First-principles data

With PBE0-D3(BJ), we obtain for gaseous Co(CO)4 (at 10 Pa with 100 Pa N2 as the bath gas) (remark: not checked against measurements) a log10 of the fraction of formula units in monomeric form at equilibrium at 100 °C of 0.0, a log10 of the fraction of formula units in monomeric form at equilibrium at 200 °C of 0.0, a log10 of the fraction of formula units in monomeric form at equilibrium at 300 °C of 0.0 and a log10 of the fraction of formula units in monomeric form at equilibrium at 400 °C of 0.0.

With ωB97M-V//PBE0-D3(BJ), we obtain for gaseous MoOCl3 (at 10 Pa with 100 Pa N2 as the bath gas) (remark: not checked against measurements; a ground state's spin is unsure) a log10 of the fraction of formula units in monomeric form at equilibrium at 100 °C of -0.5, a log10 of the fraction of formula units in monomeric form at equilibrium at 200 °C of 0.0, a log10 of the fraction of formula units in monomeric form at equilibrium at 300 °C of 0.0 and a log10 of the fraction of formula units in monomeric form at equilibrium at 400 °C of 0.0.

With r2SCAN-D4//PBE0-D3(BJ), we obtain for gaseous WCl5 (at 10 Pa with 100 Pa N2 as the bath gas) (remark: not checked against measurements; spin-orbit coupling is treated only roughly; a ground state's spin is unsure) a log10 of the fraction of formula units in monomeric form at equilibrium at 100 °C of 0.0, a log10 of the fraction of formula units in monomeric form at equilibrium at 200 °C of 0.0, a log10 of the fraction of formula units in monomeric form at equilibrium at 300 °C of 0.0 and a log10 of the fraction of formula units in monomeric form at equilibrium at 400 °C of 0.0.

Calculations on gaseous HfF4 (10 Pa in 100 Pa of N2) with CCSD(T)//PBE0-D3(BJ) (remark: not checked against measurements) yield a log10 of the fraction of formula units in monomeric form at equilibrium at 100 °C of -1.7, a log10 of the fraction of formula units in monomeric form at equilibrium at 200 °C of -0.2, a log10 of the fraction of formula units in monomeric form at equilibrium at 300 °C of 0.0 and a log10 of the fraction of formula units in monomeric form at equilibrium at 400 °C of 0.0.

Calculations on gaseous TaI5 (10 Pa in 100 Pa of N2) with ωB97M(2)//PBE0-D3(BJ) (remark: not checked against measurements) yield a log10 of the fraction of formula units in monomeric form at equilibrium at 100 °C of 0.0, a log10 of the fraction of formula units in monomeric form at equilibrium at 200 °C of 0.0, a log10 of the fraction of formula units in monomeric form at equilibrium at 300 °C of 0.0 and a log10 of the fraction of formula units in monomeric form at equilibrium at 400 °C of 0.0.

With r2SCAN-D4//PBE0-D3(BJ), we obtain for gaseous MoO2I2 (10 Pa in 100 Pa of N2) (remark: not checked against measurements) a log10 of the fraction of formula units in monomeric form at equilibrium at 100 °C of 0.0, a log10 of the fraction of formula units in monomeric form at equilibrium at 200 °C of 0.0, a log10 of the fraction of formula units in monomeric form at equilibrium at 300 °C of 0.0 and a log10 of the fraction of formula units in monomeric form at equilibrium at 400 °C of 0.0.

Calculations on gaseous Al(N(CH3)2)3 (at 10 Pa with 100 Pa N2 as the bath gas) with PBE0-D3(BJ) (remark: not checked against measurements) yield a log10 of the fraction of formula units in monomeric form at equilibrium at 100 °C of -7.0, a log10 of the fraction of formula units in monomeric form at equilibrium at 200 °C of -4.0, a log10 of the fraction of formula units in monomeric form at equilibrium at 300 °C of -2.0 and a log10 of the fraction of formula units in monomeric form at equilibrium at 400 °C of -0.7.

With ωB97M(2)//PBE0-D3(BJ), we obtain for gaseous Al(C2H5)3 (at 10 Pa with 100 Pa N2 as the bath gas) (remark: not checked against measurements) a log10 of the fraction of formula units in monomeric form at equilibrium at 100 °C of 0.0, a log10 of the fraction of formula units in monomeric form at equilibrium at 200 °C of 0.0, a log10 of the fraction of formula units in monomeric form at equilibrium at 300 °C of 0.0 and a log10 of the fraction of formula units in monomeric form at equilibrium at 400 °C of 0.0.